{"formula": "cubic diamond (carbon)", "case": "carbon–carbon defect pair (C_i–C_i), charge +1, C2h symmetry, atom: one of the defect's two C, with 3 C as neighbours", "xc": "r2SCAN meta-GGA", "remark": "the defect has a further local mode, which wasn't calculated", "largest principal self-force constant with all other atoms frozen [eV/Å²]": 115.2, "on-site IFC (intermediate axis, other atoms fixed) [eV/Å²]": 81.1, "on-site IFC (softest axis, other atoms fixed) [eV/Å²]": 18.8}
{"formula": "rearranged form of bare monoclinic HfO2(001)", "case": "recoil ejection of O from the surface, T = 0 K, cell area A = 1.06 nm², outward recoil ⊥ surface, outermost O bound to 2 substrate Hf atoms", "xc": "r2SCAN meta-GGA", "mean length of its O-Hf bonds to the surface (before the kick) [Å]": 1.94, "net atomic charge from Bader analysis of the O atom about to be kicked [e]": -1.20, "average net atomic charge (Bader) per Hf atom bonded to it before the recoil is applied [e]": 2.55}
{"formula": "zinc-blende boron phosphide", "sg": "F-43m", "case": "hydrogen dopant on a phosphorus site (H_P)", "xc": "DD-RSH-CAM", "remark": "a charge may not be stable", "most positive thermodynamically stable charge state [e]": 2}
{"formula": "amorphous In-Ga-Zn-O (In:Ga:Zn = 2:1:3)", "case": "Zn atom (with a share of the trapped electrons; neighbours O at 1.93, 2.03 and 2.17 Å; nearest metal Zn at 2.41 Å; 2.7 Å from the defect) at interstitial H (charge -1; as a hydroxyl; nearest metals Zn at 2.3 Å, Zn at 2.4 Å, Zn at 2.5 Å, In at 2.5 Å and Zn at 2.7 Å)", "xc": "HSE06 on r2SCAN geometries", "remark": "such values missed their lab check; a learned potential made the glass; it may ionize in a larger cell; metals trap two of the electrons, and in HSE06 such forms are almost never as stable as charge +1; includes a lasting rearrangement of the glass", "⁶⁷Zn quadrupole coupling constant (C_Q) [MHz]": 25.3, "asymmetry η_Q of the quadrupole coupling tensor": 0.44}